First-principles data

| Crystal | Case | Functional | Remark | Interfacial Al–Pt contact density (Al in the film, Pt in the electrode) [per nm²] | Closest Al(film)···Pt(electrode) contact [Å] | Average Al(film)–Pt(electrode) bond length [Å] |
|---|---|---|---|---|---|---|
| (0001)-oriented wurtzite Al0.67Sc0.33N between shorted (111)-oriented platinum electrodes | 8 cation planes thick, ordered alloy with zigzag chains of the rarer cation, fcc Pt strained to fit the film, abrupt single-domain model, with Ga in place of all the outermost cations at its top interface, polarized toward the top interface, at the interface that the polarization points away from | r2SCAN+rVV10 | not checked against measurements | 21.7 | 3.02 | 3.05 |